Computed values

crystal, system, method, remark, dissociation energy at 0 K [eV]
the gas-phase dissociation Htfac⁺ (rearranged) → CF3C(OH)CHC(O)CH2 + H⁺, parent molecule: trifluoroacetylacetone (enol), ωB97M-V//ωB97X-D3(BJ), not checked against measurements, 8.21